Simulation summary

1. amorphous Ir₄₅Ta₅₅ with one Ir atom replaced by Bi, averaged over the different sites: PBEsol on r2SCAN geometries (remark: not checked against measurements; a learned potential made the glass; only 1 site gave a value; sites were chosen for an easy hop of the host's atom) vacancy binding energy, E_b, with a neighbouring Ir vacancy (positive if attractive) 0.35 eV, E_m into a neighbouring V_Ir 0.32 eV
2. amorphous Ir₄₅Ta₅₅ with one Ir atom replaced by Be, averaged over the different sites: PBEsol on r2SCAN geometries (remark: not checked against measurements; a learned potential made the glass; only 2 sites gave a value; sites were chosen for an easy hop of the host's atom) vacancy binding energy, E_b, with a neighbouring Ir vacancy (positive if attractive) -0.10 eV, E_m into a neighbouring V_Ir 1.36 eV